Simulation summary

r²SCAN+SOC predicts that IrRh5Pt2Al8 (space group Fmmm) (remark: doubtful: it includes the strain energy of another functional's geometry) has an energy relative to the composition-weighted average of Rh3PtAl4 and Ir3PtAl4 in their Pmmm forms of -3.332 meV per atom. MS-PBEl gives Ir5RhPt2Al8 (space group Fmmm) (remark: doubtful: it includes the strain energy of another functional's geometry) an energy relative to the composition-weighted average of Rh3PtAl4 and Ir3PtAl4 in their Pmmm forms of 0.331 meV per atom.